harmonic transition-state theory on optB88-vdW//rev-vdW-DF2 run on reaction MoCp2Cl2* → MoCp2Cl* + Cl* on Mo(110) precovered with 11.4 H per nm², A = 1.75 nm² (remark: the same calculation in rev-vdW-DF2 missed its lab check on clean surfaces' barriers; an adsorbed state may be short-lived; may be too fast, as any rise to the separated fragments isn't counted) finished: log10 of the forward rate constant in s⁻¹ at 200 °C = 12.5, log10 of the forward rate constant in s⁻¹ at 300 °C = 12.5, log10 of the forward rate constant in s⁻¹ at 400 °C = 12.6
PBEsol run on H diffusion along the coincidence interface of Mo(110) with Ru(0001), 15:16 coincidence cell, rotation angle 24.7°, Ru strained by 3% and 0.9% (remark: the same calculation in r2SCAN missed its lab check; an idealized interface) finished: solute segregation energy from the preferred site in bulk molybdenum (negative for binding) = -0.55 eV